| Formula | Symmetry | experimental value | Functional | Calculated VBM–CBM gap [eV] |
|---|---|---|---|---|
| Al3Ge3Y | No. 194 | - | r²SCAN | 0.0 |
| TiV5 | C2/m | - | r²SCAN | 0.0 |
| BrIN2Sr4 | No. 166 | - | HSE | 2.9 |
| Cr2IrAl2B2 | Cmmm | - | r²SCAN | 0.0 |
| Li2InAlS4 | I-4 | - | HSE | 4.0 |
| AgCoO4P | No. 62 | - | r²SCAN+U+rVV10 | 2.4 |
| monoclinic sulfur hexafluoride | - | - | evGW0 | 13.5 |
| As2O9Sr3Zn | No. 164 | - | r²SCAN | 0.0 |
| Br2Te2Th | No. 12 | - | G0W0 with spin-orbit coupling | 1.0 |
| K2MnS2 | No. 72 | - | HSE | 3.5 |
| AsNV3 | No. 63 | band gap = 0 eV (filled Re3B type, a metal, no gap) | r²SCAN | 0.0 |
| AlPSeZn | No. 160 | - | HSE | 2.9 |